According to r2SCAN+rVV10 with HSE06 band edges, Si at the vanadium position in V2O5 (#12) has a number of unpaired electrons in the +2 charge state of 1, a number of unpaired electrons in the +1 charge state of 0.00, a number of unpaired electrons in the 0 charge state of 1 and a number of unpaired electrons in the -1 charge state of 0.00.
According to r2SCAN with HSE06 band edges, the Si vacancy in thortveitite-type Sc2Si2O7 (remark: further charges may be stable) has a number of unpaired electrons in the +1 charge state of 1, a number of unpaired electrons in the 0 charge state of 0.00, a number of unpaired electrons in the -2 charge state of 0.00 and a number of unpaired electrons in the -4 charge state of 0.00.